DFT (r2SCAN) predicts that Se on C's site in 4H-SiC [P63mc] (on the hexagonal site of C, net spin 1 μB at charge +1 and 0 μB at charge 0) (remark: such barriers missed their lab check, and real ones can be far lower) has a classical capture barrier from the configuration-coordinate curves (electron capture at charge +1) of 0.00 eV, a Marcus capture barrier (electron capture at charge +1) of 0.01 eV, a classical capture barrier from the configuration-coordinate curves (hole capture at charge 0) of 1.50 eV and a Marcus capture barrier (hole capture at charge 0) of 2.47 eV. hybrid DFT (HSE06) gives the P_Si-V_O complex in α-quartz silica [P3₂21] (spin magnetic moments of 1 and 0 μB in charge states 0 and -1, respectively, metastable in charge state -1) (remark: such barriers missed their lab check, and real ones can be far lower) a classical capture barrier from the configuration-coordinate curves (electron capture at charge 0) of 0.01 eV and a Marcus capture barrier (electron capture at charge 0) of 0.01 eV. DD-r2SCAN predicts that a Te_O center in m-zirconia (4-fold Zr-coordinated O site, mean distance 2.21 Å, total magnetic moment 0 μB for q = +4 and 1 μB for q = +3) (remark: it has rearranged away from the named sites; one charge is never the lowest (negative U); an unsure charge correction; the host also self-traps holes; such barriers missed their lab check, and real ones can be far lower) has a classical capture barrier from the configuration-coordinate curves (hole capture at charge +3) of 0.63 eV and a Marcus capture barrier (hole capture at charge +3) of 0.61 eV. HISS predicts that the Si_Ga-V_O complex in monoclinic IGZO [P2/m] (ordered cation arrangement, O site bonded to 1 Ga and 3 In at 2.15 Å on average, net magnetization 0 μB (q = +3), 1 μB (q = +2)) (remark: one charge is never the lowest (negative U); the pair isn't bound at some charges; such barriers missed their lab check, and real ones can be far lower) has a classical capture barrier from the configuration-coordinate curves (hole capture at charge +2) of 1.89 eV. hybrid DFT (HSE06) predicts that a Reᵢ center in diamond cubic silicon [Fd3̄m] (spin state with total moment 0 μB for defect charge +1 and 1 μB for defect charge 0) (remark: from an extrapolated curve; such barriers missed their lab check, and real ones can be far lower) has a classical capture barrier from the configuration-coordinate curves (electron capture at charge +1) of 1.40 eV. DFT (r2SCAN) predicts that a Sn_Al center in 2H-aluminum nitride (spin state with total moment 0 μB for defect charge +1 and 1 μB for defect charge 0) (remark: one charge is never the lowest (negative U); from an extrapolated curve; such barriers missed their lab check, and real ones can be far lower) has a classical capture barrier from the configuration-coordinate curves (electron capture at charge +1) of 0.00 eV, a Marcus capture barrier (electron capture at charge +1) of 0.01 eV and a Marcus capture barrier (hole capture at charge 0) of 2.27 eV. DFT (r2SCAN) gives a Bᵢ center in monoclinic hafnium oxide (spin magnetic moments of 1 and 0 μB in charge states -2 and -3, respectively, metastable in charge state -2) (remark: one charge is never the lowest (negative U); such barriers missed their lab check, and real ones can be far lower) a classical capture barrier from the configuration-coordinate curves (electron capture at charge -2) of 0.00 eV and a Marcus capture barrier (electron capture at charge -2) of 0.00 eV. hybrid DFT (HSE06) predicts that Mn on Ga's site in wurtzite GaN [P63mc] (net spin 4 μB at charge 0 and 5 μB at charge -1) (remark: such barriers missed their lab check, and real ones can be far lower) has a classical capture barrier from the configuration-coordinate curves (electron capture at charge 0) of 0.26 eV, a Marcus capture barrier (electron capture at charge 0) of 0.31 eV and a Marcus capture barrier (hole capture at charge -1) of 0.31 eV.